Compound	Symmetry	Functional	Result
GeHfS4	I41/a	DFT-r2SCAN	electron effective mass 0.26 m_e
As2BaCa2OSr	I4mm	AK13	hole mass (harmonic mean over directions) 0.480 m_e